First-principles data

Crystal & System & Method & Remark & Shortest bond from adsorbate O to surface Rh [Å] & O-C bond length within the adsorbate [Å] & C-H bond length within the adsorbate [Å] \\
\hline
HCOO adsorbed on Rh(211) precovered with 1.7 hfac per nm² & 1.78 nm² cell, hfac: hexafluoroacetylacetonate & rev-vdW-DF2 & the layer has a lower arrangement that the search missed; the search may have missed a lower arrangement of the layer & 2.05 & 1.27 & 1.10 \\